We ran GGA-PBEsol on hexagonal Sc10As3Te3 (space group P-62m) and found that its formation energy per atom is -1.0 eV atom⁻¹.
We ran r2SCAN+rVV10 on SrZnOSe (space group P63mc) and found that its magnetic moment per atom is 0.0 μB/atom.
When K2Te3O7 (space group P-1) is calculated with r²SCAN, the formation energy per atom is -1.4 eV atom⁻¹.
When Bi8Se9 (space group R-3m) is calculated with r2SCAN+rVV10, the shear elastic modulus is 20 GPa and the elastic modulus is 50 GPa.
When AgGe4Te5 (space group I4/mmm) is calculated with r2SCAN+rVV10, the minimum r2SCAN+vdW frequency of the Γ-point optical and cell-doubling zone-boundary phonons is -86 cm⁻¹.
We ran GGA-PBEsol on Li3Cu2Zn4 (space group P-3m1) and found that its electron-phonon resistivity at 300 K along the direction of highest conductivity is 6.03 μΩ cm, its ratio of the largest to the smallest principal resistivity is 1.53, its phonon contribution to the electrical resistivity at 77 K (Ziman formula) is 1.10 μΩ cm, its temperature coefficient of resistivity (TCR) due to electron-phonon scattering at 300 K is 0.372 % per K, its Drude transport lifetime τ_tr at T = 300 K is 12.3 fs and its Drude plasma frequency ω_p from PBEsol is 7.64 eV.
We ran r2SCAN+rVV10 on rhombohedral Si5O(PO4)6 (silicon oxide phosphate) (space group R-3) and found that its average volume per atom is 12 Å^3/atom.
We ran isotropic Eliashberg theory in r2SCAN on orthorhombic NbMoB (space group Cmcm) and found that its r2SCAN superconducting transition temperature from isotropic Eliashberg theory including any spin-orbit correction is 0.0 K.
We ran r²SCAN on D03 Fe3Ni and found that its shear elastic modulus is 92 GPa and its elastic modulus is 238 GPa.
When triclinic LiNb2O5 (space group P1) is calculated with Meep, on r2SCAN with the gap of HSE06, the polarization extinction ratio (PER) of the wire grid at 365 nm is 3.3 dB and the wire-grid transmission for the passed polarisation at 365 nm is 87 %.
When cubic Pb4Os6O19 (space group I23) is calculated with r2SCAN, for the best-conducting or the mean polarisation, the first plasmon energy E_p (best-conducting or mean polarisation) is 10.84 eV.
We ran r²SCAN on cubic NaSrHfSbO6 (space group F-43m) and found that its average volume per atom is 13 Å^3/atom.